Calculations on Ba2Ti11O24 (P1, #1) with r²SCAN yield an average net Bader charge per Ba atom of 1.70 e, an average net Bader charge per Ti atom of 2.33 e and an average net Bader charge per O atom of -1.21 e.

Calculations on SrSc2Zn9 (R-3m, #166) with r²SCAN yield an interband contribution to ε2 at 3 eV of 15 and an interband contribution to ε2 at 5 eV of 6.7.

With r²SCAN, we obtain for ordered Y3SiTe0.5S1.5 (C2/m, #12) an average Bader volume per Y atom of 16.0 Å³, an average Bader volume per Si atom of 33.7 Å³, an average Bader volume per Te atom of 37.2 Å³ and an average Bader volume per S atom of 29.3 Å³.

Calculations on ScCoH3 (Cmcm) with r²SCAN yield an electron effective mass mn* (density of states) of 1.2 mₑ, a CB effective density of states at 300 K of 3.4e+19 per cm³, an energy offset of the next same-spin conduction band of 0.00 eV, an effective hole mass of 1.9 mₑ, a density of states effective mass of holes of 3.1 mₑ and an effective density of states for holes at T = 300 K of 1.4e+20 per cm³.